monoclinic ZrO2, V_{O} defect, charge -1, spin 1/2, on the O site with 4 Zr at a mean 2.21 Å, about C1 symmetry, nucleus: O with 3 Zr at 2.02 to 2.11 Å, 2.1 Å from the atom with the most spin by DD-PBE0 on HSE06 geometries → isotropic ¹⁷O hyperfine coupling a -0.99 MHz, axial ¹⁷O hyperfine coupling b (A∥ = a + 2b) -2.36 MHz, quadrupole coupling eQVzz/h of ¹⁷O 0.67 MHz, net spin on the atom (in its Voronoi cell) 0.042 electrons
α-quartz SiO2 [P3221], Fe on Si's site, charge 0, spin 2, about C2 symmetry, nucleus: O with 2 Si at 1.61 to 1.62 Å, 3.51 Å from the atom with the most spin, mean of 2 alike by DD-PBE0 on HSE06 geometries → isotropic ¹⁷O hyperfine coupling a -0.31 MHz, axial ¹⁷O hyperfine coupling b (A∥ = a + 2b) -0.27 MHz, quadrupole coupling eQVzz/h of ¹⁷O -5.59 MHz, net spin on the atom (in its Voronoi cell) 0.001 electrons
monoclinic HfO2 [P21/c], vacancy of Hf, charge -1, spin 1/2, about C1 symmetry, nucleus: O with 1 O at 1.32 Å and 1 Hf at 2.73 Å, part of the defect and with the most spin by DD-PBE0 on HSE06 geometries (remark: the state is in doubt) → isotropic ¹⁷O hyperfine coupling a -48.4 MHz, axial ¹⁷O hyperfine coupling b (A∥ = a + 2b) -109 MHz, quadrupole coupling eQVzz/h of ¹⁷O 18.0 MHz, net spin on the atom (in its Voronoi cell) 0.638 electrons
α-Al2O3, H_{i}–V_{O} pair, charge 0, spin 1/2, about C1 symmetry, nucleus: O with 4 Al at 1.85 to 1.96 Å, 1.87 Å from the atom with the most spin by DD-PBE0 on HSE06 geometries (remark: this charge is never the stable one) → isotropic ¹⁷O hyperfine coupling a -42.0 MHz, axial ¹⁷O hyperfine coupling b (A∥ = a + 2b) -3.77 MHz, quadrupole coupling eQVzz/h of ¹⁷O 2.34 MHz, net spin on the atom (in its Voronoi cell) 0.029 electrons